DFT results

Within PBEsol ΔSCF on r²SCAN+rVV10 geometries, a surface Ga atom (bonded to 3 O, and to Cl of the adsorbate; 0.1 Å below the adsorbate-free surface's top heavy atom; one of 4 alike) beside reacted SiCl4 (split into Cl2Si (on O) and 2 × Cl (on Ga)) on bare (010)-oriented β-Ga2O3 surface (0.73 nm⁻² coverage) (remark: its lab check passed, but had no case like this; the surface is metastable, as it has a lower form; other products may be lower) is found to have a core-level Ga 2p3/2 binding-energy shift (relative to the substrate's own line) of 0.42 eV. A surface Ga atom (bonded to 4 O, and to O of the adsorbate; 1.1 Å below the adsorbate-free surface's top heavy atom) beside the adsorbed product of the step O-MoF5* + H2O → O-MoF4(OH)* + HF (earlier: MoF6 binds at O-H and loses F as HF) on amorphous InGaZnO4 with 6.9 OH per nm² (coverage 0.86 per nm²) was studied in r²SCAN ΔSCF on r²SCAN+rVV10 geometries (remark: its lab check passed, but had no case like this; one small patch, and a learned potential made the glass; the surface is metastable, as it has a lower form; the product may have lower forms), where its core-level Ga 2p3/2 binding-energy shift (relative to the substrate's own line) equals 0.52 eV, its initial-state part of the Ga 2p3/2 shift (relative to the substrate's own line) equals 0.05 eV and its final-state (screening) part of the Ga 2p3/2 shift (relative to the substrate's own line) equals 0.47 eV.